Simulation summary

Formula  Case  Functional  Remark  Core-level Ge 3d5/2 binding energy (from the vacuum level, calibrated to one measured line) [eV]  Core-level Ge 3d5/2 binding-energy shift (relative to the substrate's own line) [eV]  Initial-state part of the Ge 3d5/2 shift (relative to the substrate's own line) [eV]  Final-state (screening) part of the Ge 3d5/2 shift (relative to the substrate's own line) [eV]
Ge(100)-(2×1), with one OH and one H on each dimer, and every OH on the same side of the row  surface Ge atom (bonded to 4 Ge; 2.9 Å below the surface's top heavy atom; one of 8 alike)  r2SCAN ΔSCF on r2SCAN+rVV10 geometries  a 3p hole stands in for the 3d one  33.77  -0.07  -0.09  0.02